Computed values

amorphous indium-zinc oxide (1:2 In:Zn), Zn atom (bonded to 4 O; 3.22 Å from the defect) at an O vacancy holding two H (charge 0; as two H on metals; the missing O was bonded to 4 In; nearest metals In at 2.3 Å, In at 2.6 Å, In at 2.6 Å, In at 2.8 Å and Zn at 3.0 Å) by DFT (r2SCAN) (remark: not checked against measurements; a learned potential made the glass; with the core hole its sign may differ) → Zn 1s binding energy shift without final-state effects, relative to the Zn average in the defect-free film 0.50 eV, Zn 1s binding energy shift in the initial-state approximation, relative to the same atom without the defect -0.13 eV
the gas-phase ligand exchange Cu(Me-amd) + Al(CH3)3 → Cu(CH3) + Al(Me-amd)(CH3)2, Me-amd: N,N'-dimethylacetamidinate by r²SCAN-D4//ωB97X-D3(BJ) (remark: not checked against measurements) → TS enthalpy at 298 K relative to separated reactants (singlet pathway, step 2 of 2) -240.2 kJ mol⁻¹
wurtzite AlN (P63mc), C on Al's site, charge +1, C3v symmetry by HSE06 at r²SCAN's lattice → mean separation of the defect's carbon atom from 4 neighbouring nitrogen atoms 1.567 Å
reaction of Ni(PF₃)₄(g) with SiH₄(g) to give NiSi(s), 4 PF₃(g) and 2 H₂(g) by CCSD(T) with measured sublimation enthalpies and rev-vdW-DF2's formation energy of the solid → heat of reaction at 298 K (ΔH) 0.56 eV